Ca2BN2F (Pnma) by DFT (r2SCAN) → static permittivity 9.8
Sr2MgSb2 (Cmc21) by r2SCAN and r2SCAN+rVV10 → static permittivity 14.2
Sr2Mg2Sb3 (C2/m) by r2SCAN and r2SCAN+rVV10 → static permittivity 15.5
Au2CaF8 (P4/mcc) by DFT (r2SCAN) → static permittivity 4.3
lead(II) tellurite (P4_1) by DFT (r2SCAN) → static permittivity 23.8
V4Ag2SrO12 (P4/nbm) by DFT (r2SCAN) → static permittivity 8.7
diopside-type MgCaGe2O6 by DFT (r2SCAN) → static permittivity 9.2
Cu2BaO4 (I4_1/a) by DFT (r2SCAN) → static permittivity 12.7